Computed values

According to revPBE, Ir3WO8 in Cmmm has a calculated band gap of 0.00 eV.
At the r2SCAN meta-GGA level, cubic Rb2SiF6 in Fm-3m shows a static dielectric constant of 4.7.
At the SevenNet-l3i5 (machine-learned potential) level, Al2In2AsSb3 in Pmm2 shows an elastic Debye temperature of 200.9 K.
According to GLLB-SC, Zn3SSeTe in P3m1 (+1.5% biaxial strain in the (0001) plane, other dimensions held) has a hole mass (harmonic mean over directions) of 0.257 m_e.